First-principles data

NpSi (P21/m), +4.5% biaxial strain in the (100) plane
functional: MS-B86bl
theoretical band gap: 0.00 eV